## gaseous TiBr2, name: titanium dibromide
binary-encounter-Bethe (BEB) theory on G0W0 levels//ωB97X-D3(BJ) results
remark: not checked against measurements
total electron-impact ionization cross section Q_ion(70 eV): 12.6 Å²
total electron-impact ionization cross section Q_ion(100 eV): 11.8 Å²
total electron-impact ionization cross section Q_ion(200 eV): 9.00 Å²
total electron-impact ionization cross section Q_ion(500 eV): 5.14 Å²
total electron-impact ionization cross section Q_ion(1000 eV): 3.08 Å²

## gaseous TiI4, name: titanium tetraiodide
binary-encounter-Bethe (BEB) theory on G0W0 levels//ωB97X-D3(BJ) results
remark: not checked against measurements
total electron-impact ionization cross section Q_ion(70 eV): 25.1 Å²
total electron-impact ionization cross section Q_ion(100 eV): 23.0 Å²
total electron-impact ionization cross section Q_ion(200 eV): 16.8 Å²
total electron-impact ionization cross section Q_ion(500 eV): 9.27 Å²
total electron-impact ionization cross section Q_ion(1000 eV): 5.48 Å²

## gaseous Se(NH2)(NHtBu), name: amido(tert-butylamido)selenium
binary-encounter-Bethe (BEB) theory on Hartree-Fock orbitals with an ωB97M-V threshold results
remark: not checked against measurements
total electron-impact ionization cross section Q_ion(70 eV): 19.1 Å²
total electron-impact ionization cross section Q_ion(100 eV): 18.5 Å²
total electron-impact ionization cross section Q_ion(200 eV): 14.6 Å²
total electron-impact ionization cross section Q_ion(500 eV): 8.54 Å²
total electron-impact ionization cross section Q_ion(1000 eV): 5.16 Å²

## gaseous ZnMe(hmds), name: (bis(trimethylsilyl)amido)(methyl)zinc
binary-encounter-Bethe (BEB) theory on G0W0 levels//ωB97X-D3(BJ) results
remark: not checked against measurements
total electron-impact ionization cross section Q_ion(70 eV): 34.2 Å²
total electron-impact ionization cross section Q_ion(100 eV): 33.1 Å²
total electron-impact ionization cross section Q_ion(200 eV): 26.4 Å²
total electron-impact ionization cross section Q_ion(500 eV): 15.7 Å²
total electron-impact ionization cross section Q_ion(1000 eV): 9.59 Å²

## gaseous GeMe3(NSi2H6), name: (disilylamino)trimethylgermane
binary-encounter-Bethe (BEB) theory on G0W0 levels//ωB97X-D3(BJ) results
remark: not checked against measurements
total electron-impact ionization cross section Q_ion(70 eV): 24.0 Å²
total electron-impact ionization cross section Q_ion(100 eV): 22.8 Å²
total electron-impact ionization cross section Q_ion(200 eV): 17.4 Å²
total electron-impact ionization cross section Q_ion(500 eV): 9.87 Å²
total electron-impact ionization cross section Q_ion(1000 eV): 5.90 Å²

## gaseous TiOF, name: fluorooxotitanium
binary-encounter-Bethe (BEB) theory on G0W0 levels//ωB97X-D3(BJ) results
remark: not checked against measurements
total electron-impact ionization cross section Q_ion(70 eV): 6.87 Å²
total electron-impact ionization cross section Q_ion(100 eV): 7.07 Å²
total electron-impact ionization cross section Q_ion(200 eV): 6.17 Å²
total electron-impact ionization cross section Q_ion(500 eV): 3.94 Å²
total electron-impact ionization cross section Q_ion(1000 eV): 2.47 Å²

## gaseous BHI, name: hydridoiodoboron
binary-encounter-Bethe (BEB) theory on G0W0 levels//ωB97X-D3(BJ) results
remark: not checked against measurements
total electron-impact ionization cross section Q_ion(70 eV): 7.86 Å²
total electron-impact ionization cross section Q_ion(100 eV): 7.20 Å²
total electron-impact ionization cross section Q_ion(200 eV): 5.23 Å²
total electron-impact ionization cross section Q_ion(500 eV): 2.87 Å²
total electron-impact ionization cross section Q_ion(1000 eV): 1.69 Å²

## gaseous MoCl5(SMe2), name: pentachloro(dimethyl sulfide)molybdenum
binary-encounter-Bethe (BEB) theory on G0W0 levels//ωB97X-D3(BJ) results
remark: not checked against measurements
total electron-impact ionization cross section Q_ion(70 eV): 33.1 Å²
total electron-impact ionization cross section Q_ion(100 eV): 31.6 Å²
total electron-impact ionization cross section Q_ion(200 eV): 24.3 Å²
total electron-impact ionization cross section Q_ion(500 eV): 13.9 Å²
total electron-impact ionization cross section Q_ion(1000 eV): 8.34 Å²

## gaseous Hf(NH2)4, name: tetraamidohafnium
binary-encounter-Bethe (BEB) theory on G0W0 levels//ωB97X-D3(BJ) results
remark: not checked against measurements
total electron-impact ionization cross section Q_ion(70 eV): 16.9 Å²
total electron-impact ionization cross section Q_ion(100 eV): 16.4 Å²
total electron-impact ionization cross section Q_ion(200 eV): 13.1 Å²
total electron-impact ionization cross section Q_ion(500 eV): 7.71 Å²
total electron-impact ionization cross section Q_ion(1000 eV): 4.68 Å²

## gaseous MoClBr2, name: dibromochloromolybdenum
binary-encounter-Bethe (BEB) theory on G0W0 levels//ωB97X-D3(BJ) results
remark: not checked against measurements
total electron-impact ionization cross section Q_ion(70 eV): 17.0 Å²
total electron-impact ionization cross section Q_ion(100 eV): 16.1 Å²
total electron-impact ionization cross section Q_ion(200 eV): 12.3 Å²
total electron-impact ionization cross section Q_ion(500 eV): 6.99 Å²
total electron-impact ionization cross section Q_ion(1000 eV): 4.18 Å²

## gaseous IrO(OH)2, name: dihydroxooxoiridium
binary-encounter-Bethe (BEB) theory on G0W0 levels//ωB97X-D3(BJ) results
remark: not checked against measurements
total electron-impact ionization cross section Q_ion(70 eV): 11.3 Å²
total electron-impact ionization cross section Q_ion(100 eV): 11.4 Å²
total electron-impact ionization cross section Q_ion(200 eV): 9.65 Å²
total electron-impact ionization cross section Q_ion(500 eV): 5.99 Å²
total electron-impact ionization cross section Q_ion(1000 eV): 3.71 Å²

## gaseous CBr, name: bromomethylidyne radical
binary-encounter-Bethe (BEB) theory on G0W0 levels//ωB97X-D3(BJ) results
remark: not checked against measurements
total electron-impact ionization cross section Q_ion(70 eV): 6.01 Å²
total electron-impact ionization cross section Q_ion(100 eV): 5.70 Å²
total electron-impact ionization cross section Q_ion(200 eV): 4.35 Å²
total electron-impact ionization cross section Q_ion(500 eV): 2.47 Å²
total electron-impact ionization cross section Q_ion(1000 eV): 1.48 Å²

## gaseous S(NEt2)2, name: bis(diethylamido)sulfur
binary-encounter-Bethe (BEB) theory on Hartree-Fock orbitals with an ωB97M-V threshold results
remark: not checked against measurements
total electron-impact ionization cross section Q_ion(70 eV): 28.9 Å²
total electron-impact ionization cross section Q_ion(100 eV): 28.2 Å²
total electron-impact ionization cross section Q_ion(200 eV): 22.4 Å²
total electron-impact ionization cross section Q_ion(500 eV): 13.1 Å²
total electron-impact ionization cross section Q_ion(1000 eV): 7.93 Å²

## gaseous As(OH)(OiPr)2, name: hydroxydiisopropoxyarsine
binary-encounter-Bethe (BEB) theory on Hartree-Fock orbitals with an ωB97M-V threshold results
remark: not checked against measurements
total electron-impact ionization cross section Q_ion(70 eV): 22.5 Å²
total electron-impact ionization cross section Q_ion(100 eV): 22.5 Å²
total electron-impact ionization cross section Q_ion(200 eV): 18.4 Å²
total electron-impact ionization cross section Q_ion(500 eV): 11.0 Å²
total electron-impact ionization cross section Q_ion(1000 eV): 6.73 Å²

## gaseous SiBr3, name: tribromosilyl radical
binary-encounter-Bethe (BEB) theory on G0W0 levels//ωB97X-D3(BJ) results
remark: not checked against measurements
total electron-impact ionization cross section Q_ion(70 eV): 15.8 Å²
total electron-impact ionization cross section Q_ion(100 eV): 14.6 Å²
total electron-impact ionization cross section Q_ion(200 eV): 10.8 Å²
total electron-impact ionization cross section Q_ion(500 eV): 5.96 Å²
total electron-impact ionization cross section Q_ion(1000 eV): 3.53 Å²

## gaseous ScH(OiPr)2, name: hydridodiisopropoxoscandium
binary-encounter-Bethe (BEB) theory on G0W0 levels//ωB97X-D3(BJ) results
remark: not checked against measurements
total electron-impact ionization cross section Q_ion(70 eV): 25.3 Å²
total electron-impact ionization cross section Q_ion(100 eV): 24.8 Å²
total electron-impact ionization cross section Q_ion(200 eV): 19.9 Å²
total electron-impact ionization cross section Q_ion(500 eV): 11.8 Å²
total electron-impact ionization cross section Q_ion(1000 eV): 7.17 Å²